MACE-MPA-0 (machine-learned potential) predicts that Ru2PtNi in P2/m has a polycrystalline shear modulus in the Voigt-Reuss-Hill approximation of 132.5 GPa, a modulus of elasticity (Hill average) of 341.2 GPa, a Poisson's ratio (Voigt–Reuss–Hill average) of 0.287, a longitudinal wave speed c_L in a polycrystal of 5.675 km/s, a S-wave velocity of the polycrystalline material of 3.099 km/s and a Debye characteristic temperature from elastic data of 429.9 K.

PET-OMat-S (machine-learned potential) predicts that CoCu2 in I4/mmm has a polycrystalline shear modulus in the Voigt-Reuss-Hill approximation of 54.73 GPa, a modulus of elasticity (Hill average) of 147.4 GPa, a c11 of 276.2 GPa, a c12 of 78.61 GPa, a c13 of 132.9 GPa and a c33 of 201.6 GPa.

DFT-PBEsol gives In2AlSb2As in P3m1 a polycrystalline shear modulus in the Voigt-Reuss-Hill approximation of 23.37 GPa, a modulus of elasticity (Hill average) of 60.61 GPa, a c11 of 84.64 GPa, a c12 of 36.00 GPa, a c13 of 28.18 GPa and a c33 of 93.43 GPa.

EAM (force field) predicts that B2 CoFe in Pm-3m has a polycrystalline shear modulus in the Voigt-Reuss-Hill approximation of 68.39 GPa, a modulus of elasticity (Hill average) of 183.0 GPa, a c11 of 221.9 GPa, a c12 of 170.9 GPa, a c44 of 129.1 GPa and a Poisson's ratio (Voigt–Reuss–Hill average) of 0.338.